CaBi30TcSe40S8 (P1) by r2SCAN+rVV10 => density 6.92 g/cm3, energy relative to competing phases 105 meV atom⁻¹, cohesive energy per atom 3.12 eV per atom
TiWC2 (P4/mmm), interstitial H by DFT-r2SCAN => binding energy for single-H insertion -1.60 eV, volume occupied by a single inserted H atom 5.0 Å3, change in total magnetic moment of the cell on adding one H atom 0.00 μB
Pb5Cd3S8 (#166) by r2SCAN+rVV10 => net magnetic moment μ 0.00 Bohr magnetons per atom
YAl3S6 (P-31c) by DFT-r2SCAN => density 1.81 g/cm3, energy relative to competing phases 21 meV atom⁻¹, cohesive energy per atom 4.78 eV per atom
BaGd4Si3O13 (#173) by DFT-r2SCAN (remark: the magnetic order is undecided) => net magnetic moment μ 0.00 Bohr magnetons per atom
CaPd4Al (#139), B interstitial defect by DFT-r2SCAN => binding energy for single-B insertion 2.08 eV, volume occupied by a single inserted B atom 6.2 Å3, change in total magnetic moment of the cell on adding one B atom 0.00 μB
BaIrAs2 (#63), (010) facet by DFT-PBEsol => WF 4.31 eV
MgSnSb2 (I-42d), (213) surface by r2SCAN+rVV10 (remark: may be polar) => surface energy γ 0.66 J m-2
Pm4O5Se (#164) by DFT-r2SCAN (remark: 4f moments left out) => net magnetic moment μ 0.00 Bohr magnetons per atom
BaAg2Se2 (I4/mmm) by r2SCAN+rVV10 => modulus of elasticity in shear 23 GPa, Young's modulus E 61 GPa
NiB36N36 (#156) by r2SCAN+rVV10 => incompressibility 142 GPa
Sc4SnS3 (#58) by DFT-r2SCAN => average volume per atom 19.8 A^3/atom
Zr3GeO8 (#121), Cu interstitial defect by r2SCAN, against HSE06's band edges => depth of the donor charge transition level from the CBM 0.95 eV, acceptor transition level relative to the valence band maximum 4.77 eV, distance of the deepest charge transition level from the closer band edge 2.49 eV
Ni3Ga2Ge (#194), (0001) facet, another termination, nonmagnetic calculation by DFT-r2SCAN => surface energy γ 1.57 J m-2
Sc4Zr4C7 (I4/mmm) by DFT-r2SCAN => incompressibility 175 GPa
FeCoAs (P-62m) by DFT-r2SCAN => average volume per atom 12.5 A^3/atom
Ag2CdSiO4 (#7) by r2SCAN+rVV10 => incompressibility 78 GPa
PuO2(SO4) (#12) by r2SCAN+rVV10 (remark: the magnetic order is undecided) => maximum local moment m_max 1.61 μB, volume magnetization μ0M 0.20 T, energy by which FM order is favored over the best competing order 0.0 meV per magnetic atom
YPa3Pt4 (#2) by DFT-r2SCAN => theoretical band gap 0.00 eV
LuZr3N4 (Pm-3m) by DFT (LDA) => net magnetic moment μ 0.00 Bohr magnetons per atom
Fe14Ru4IrGa4Te4 (P4/mmm) by DFT-r2SCAN => incompressibility 108 GPa
Ta12InGa3SnC8 (#156) by DFT-r2SCAN => formation enthalpy -0.58 eV per atom
Li5AgO4 (#70) by DFT-r2SCAN => density 3.40 g/cm3, energy relative to competing phases -5 meV atom⁻¹, cohesive energy per atom 3.82 eV per atom
RuTa2O6 (P42/mnm) by r2SCAN+U => average volume per atom 11.6 A^3/atom
MgZnSnIrSbO8 (#19), (110) facet by DFT-r2SCAN (remark: may be polar) => surface energy γ 1.14 J m-2
magnesite (MgCO3) (R-3c), (10-14) surface by r2SCAN+rVV10 => surface energy γ 0.78 J m-2
YIrO4 (#14), neutral vacancy on the O sublattice, O-rich by DFT-r2SCAN => ΔEf 2.77 eV
Y4Cd3F18 (#217) by DFT-PBEsol => net magnetic moment μ 0.00 Bohr magnetons per atom
tetragonal InTe by r2SCAN+rVV10 => density 6.28 g/cm3, cohesive energy per atom 2.95 eV per atom, DOS(EF) 0.024 per eV per atom; vs observed: density = 6.29 g/cm³ (tetragonal)
Na2MgSnSi4O12 (#5) by DFT-HSE06 => theoretical band gap 5.65 eV
PbSc7In7ZrF48 (P1) by r2SCAN0 => average volume per atom 16.0 A^3/atom
TiGeSi10N16 (Pm) by DFT-r2SCAN => modulus of elasticity in shear 107 GPa, Young's modulus E 279 GPa